Computed values

With DFT-r2SCAN, we obtain for a Ga vacancy near the interface of Al2SiO5 on GaN(0001) (6.1 Å into the GaN from interface 1, the Ga face, (0001), of GaN against Al2SiO5, at a site bonded to 4 N) (remark: one site in one model; the defect moves or rebonds away from this site; not converged with the cell's size; an unsure charge correction; the same calculation in HSE06 missed its lab check) an effective U for charge state +3 of 0.70 eV.
Calculations on an O atom (bonded to 4 In; 4.00 Å from the defect) at an O vacancy holding one H (charge +1; as H on metal; the missing O was bonded to 3 In and 1 Zn; nearest metals In at 2.3 Å, In at 2.4 Å, In at 2.4 Å, Zn at 2.7 Å and In at 2.9 Å) in amorphous In-Zn oxide (In:Zn = 2:1) with LAK on r2SCAN geometries (remark: such values missed their lab check; a learned potential made the glass; the structure isn't a minimum in HSE06; includes a lasting rearrangement of the glass) yield a nuclear quadrupole coupling constant C_Q of ¹⁷O of -3.43 MHz.
With ωB97M-V//ωB97X-D3(BJ), we obtain for the gas-phase dissociative ionization e⁻ + SeCl(OtBu) → Se(OtBu)⁺ + Cl + 2 e⁻ (remark: not checked against measurements) a reaction threshold energy from thermochemistry at 0 K of 10.85 eV.
Calculations on the reaction CH3CH2OH* → CH3CHOH* + H* on Mo(110) precovered with 4.5 N(CH3)2 per nm² (1.12 nm² cell) with RPBE//rev-vdW-DF2 (remark: the layer rearranges into a higher form than its reference, and a lower one may exist; the reactant is unbound in this method, so this means little) yield a forward barrier E_a,fwd, referenced to the adsorbed reactant of 1.26 eV.
With rev-vdW-DF2, we obtain for the elementary step Ir(CH2CHCH2)(CO)3* → Ir(CH2CCH2)(CO)3* + H* on O-covered Ir(211) with 7.7 preadsorbed O atoms per nm² (surface cell area 1.82 nm²) (remark: the barrier may be too high, as the path starts above the reactants' lowest state) a length of the breaking C-H bond in the transition state of 1.53 angstrom, a TS imaginary mode frequency with a frozen slab (absolute value) of 758 cm⁻¹, a net Bader charge on the adsorbate in the activated complex of -0.02 e and a ZPE correction to E_a,fwd of -0.12 eV.
Calculations on a regular Ge-O bond near the Al2O3/Ge(001) interface (0.1 Å into the amorphous Al2O3 from interface 1, the upper (001) face of Ge against Al2O3, total charge 0, reaction: Ge-O + H2 → Ge-H + H-O) with HISS (remark: one path at one site in one model; not checked against measurements) yield a formation energy of the initial state from the neutral site and gas-phase H2 of 0.11 eV, a transition-state energy relative to the isolated neutral site and gas-phase H2 of 0.67 eV and a FS energy referenced to the separated reactants, neutral site and gas-phase H2 of -0.04 eV.
Calculations on a 6-atom Mn cluster on monolayer 1T-PtSe2 (unreacted with the surface) with r2SCAN+rVV10 (remark: this method missed its lab check; rests on an intact structure that is metastable against reacting with the surface; its magnetic state differs between methods; the flat form isn't level) yield an E_upright/heaped − E_flat of -0.58 eV.
With DFT-r2SCAN, we obtain for an In atom (bonded to 7 O; to 6 O without the defect; 3.43 Å from the defect) at interstitial H (charge -1; as a hydroxyl; nearest metals Ga at 2.3 Å, In at 2.6 Å, In at 2.8 Å, Ga at 3.0 Å and In at 3.3 Å) in a-In-Ga-O (cation ratio In:Ga = 3:1) (remark: such values missed their lab check, which had only other elements; a learned potential made the glass; the structure isn't a minimum in HSE06; it may ionize in a larger cell; metals trap two of the electrons, and in HSE06 such forms are almost never as stable as charge +1; includes a lasting rearrangement of the glass) a ¹¹⁵In NQCC (C_Q) of -293 MHz and an electric field gradient asymmetry parameter of 0.25.
With r2SCAN+rVV10, we obtain for the reaction PH3(g) → PH2* + H* (dissociative adsorption) at the two atoms of one dimer (bare Si and bare Si) on otherwise H-covered 3C-SiC(001)-2×1 (1.52 nm² cell) a zero-point vibrational energy (ZPVE) correction to the barrier height, measured from the adsorbed state of -0.09 eV, a zero-point vibrational energy (ZPVE) correction to the TS energy, relative to the separated reactants of 0.02 eV, a change in zero-point energy on adsorption, before reaction of 0.11 eV and a zero-point vibrational energy (ZPVE) correction to the reaction energy of the product relative to the separated reactants of 0.11 eV.
Calculations on the band of the bend of OH bonded to Ga (one mode per cell) at the reacting site before the step O-SiH2(NHtBu)* + H2O → O-SiH2(OH)* + tBuNH2 (earlier: SiH2(NHtBu)2 binds at O-H and loses NHtBu as tBuNH2) on amorphous InGaZnO4 surface with 6.9 OH groups per nm² (cell area 1.2 nm²) with DFT-PBEsol (remark: not checked against measurements; one small patch, and a learned potential made the glass) yield a surface-normal component of the infrared intensity per cell of 1.9 km/mol.
Calculations on an ordered monolayer of the alkene C8H7F9 (Si-H* + R-CH=CH2 → Si-CH2CH2R*, R = 1H,1H,2H,2H-perfluorohexyl) on Si(111), with one H on each top Si atom (2.61 molecules per nm², 1 per cell) with rev-vdW-DF2 (remark: not checked against measurements) yield a monolayer formation energy per molecule from the uncoated substrate and the vapor (negative values favorable) of -1.82 eV and an areal reaction energy ΔE/A (uncoated surface and gas as reference, ΔE < 0 favorable) of -4.8 eV/nm².
With DFT-r2SCAN, we obtain for the H–O complex (H_i–O_i) in beta-gallium(III) oxide (C2/m) (total spin moment of 1 μB in the 0 charge state and 0 μB in the -1 charge state, with a metastable structure in the -1 charge state) (remark: one charge is never the lowest (negative U); the host also self-traps holes; such energies were too low in their lab check) an E_em^vert (h⁺ capture, initial q = -1) of 0.30 eV.